First-principles data

* TiPt3 (100) surface (space group I4/mmm, no. 139), 9.7 Å thin film: HISS average DOS within approximately ±0.2 eV of the Fermi level 0.417 states/eV per atom
* In2Al3As2Sb3 (space group Cm, no. 8), substitutional Si impurity at the As site (Si_As) (next to 1 Al and 3 In), 1-in-6 replacement: PET-OMat-S+D3(BJ) (machine-learned potential) substitution energy E_sub 1.34 eV